rev-vdW-DF2 run on alpha-SnO (P4/nmm), sheet, 1 layer finished: ionization potential = 5.6 eV [measured: SnO (P4/nmm): ionisation energy 4.65 eV (film, p-type, measured in air, photoelectron spectroscopy in air)]
DFT-r2SCAN run on trigonal Ga3AsSb2 (P3m1), selenium atom occupying an antimony lattice site (site 2 of 2), site fraction 1/8 (remark: doubtful: it includes the strain energy of another functional's geometry) finished: substitution energy = 0.0 eV
SevenNet-0 (machine-learned potential) run on B2 CoAl, neutral cobalt vacancy, supercell size: 32 atoms, chemical potential limit: Co-rich finished: E_f = 1.1 eV
PBE+D3(BJ) run on hexagonal InGaSSe (P-6m2) finished: lattice parameter a = 3.805 angstrom, c = 16.12 angstrom, mass per unit volume = 4.859 g/cm³, average nearest-neighbour interatomic distance = 2.509 angstrom, mean nearest-neighbour (NN) distance of selenium for a coordination number of 3 = 2.612 angstrom
DFT-PBEsol run on rhombohedral Li2TaNbO6 (lithium tantalum niobium oxide) (R3), zirconium atom occupying a tantalum lattice site, site fraction 1/4 finished: lattice parameter a = 5.153 angstrom, c = 13.88 angstrom, mean distance between the dopant and its 6 nearest neighbours = 2.081 angstrom, lattice volume change on a per-atom basis = 1.205 %
PBE+D3(BJ) run on trigonal ZrMo2O8 (zirconium molybdenum oxide) (P-3m1), nanosheet, layer number N = 1 finished: cleaving energy = 0.5 J m⁻²
DFT-r2SCAN run on monoclinic Pb9Cd3SeS5Te6 (Cm) finished: volume per atom = 29 Å^3/atom
DFT-PBEsol run on GeC (P3m1), neutral Ge vacancy (site 3 of 5), 30-atom cell (remark: doubtful: the moment doesn't fit the electron count, so bands are partly filled on this k-mesh) finished: total spin moment m_s of the cell = 1.512 Bohr magnetons, largest single-site spin moment (m_max) = 0.352 Bohr magnetons
rev-vdW-DF2 run on 2H-WTe2, nanosheet, 3L finished: EA = 3.9 eV
DFT-PBEsol run on (001) theta-Al2O3 surface, 21.9 Å thick film finished: EA = 3.8 eV [measured: Al2O3 (phase not stated): electron affinity 1.92 eV]
PBE+D3(BJ) run on beta-InSe, nanosheet, layer number N = 1 finished: effective mass of electrons = 0.18 m₀
r2SCAN+rVV10 run on (11-20) trigonal WSiC2 surface (P3m1), 7.7 Å thick film finished: EA = 4.7 eV
PET-MAD-S 1.6 (machine-learned potential) run on (11-20) rhombohedral InAlPAs surface (R3m), 8.2 Å thick film finished: surface energy = 0.7 J m⁻²
DFT-PBEsol run on (010) orthorhombic ordered TaAs0.5P0.5 surface (Imm2), 6.8 Å thick film (remark: doubtful: it includes the strain energy of another functional's geometry) finished: surface energy = 2.8 J m⁻²
PBE+D3(BJ) run on monoclinic W3MoS7Te (Cm), nanosheet, layer number N = 1 (remark: doubtful) finished: ionization potential = 5.2 eV
HSE06@PBE run on (100) tetragonal Al3PAs2 surface (I-4m2), 3.9 Å thick film finished: EA = 3.5 eV
SevenNet-0 (machine-learned potential) run on rhombohedral Ca3MgTe8 (calcium magnesium telluride) (R-3) finished: isotropic aggregate V_S = 0.879 km/s, Debye temperature from elastic constants = 91.45 K
SevenNet-l3i5 (machine-learned potential) run on PrFe2GaSb (I4mm) (remark: doubtful: it relaxed to a cell whose proportions differ from the given one's by over 8%) finished: lowest ω_opt(Γ) (< 0 if imaginary) = 86.54 cm^-1
DFT-PBEsol run on (010) monoclinic PbSO3 surface (P2_1/m), 8.0 Å thick film finished: surface energy = 0.4 J m⁻²
PBE+rVV10L run on monoclinic CoIr3Si4 (cobalt iridium silicide) (Pm) finished: formation energy = -0.6 eV atom⁻¹
DFT-PBEsol run on LaFeSi (lanthanum iron silicide), (100) thin film, film thickness ~8 Å, plane indexed on the ordered lattice, Ce replacing the outermost La atoms (remark: doubtful) finished: electronic density of states near the Fermi level (within about 0.2 eV) = 1.059 states/eV per atom
DFT-r2SCAN run on AuCuSn2 (P3m1), neutral Cu-on-Sn antisite (site 4 of 6), 36-atom cell finished: electronic density of states near the Fermi level (within about 0.4 eV) = 0.336 states/eV per atom
DFT (LDA) run on SnBiSbTe4, nanosheet finished: EA = 4.7 eV
PBE+D3(BJ) run on hexagonal ordered GaSe0.5S0.5 (P6_3mc), nanosheet, 2L finished: cleaving energy = 0.3 J m⁻²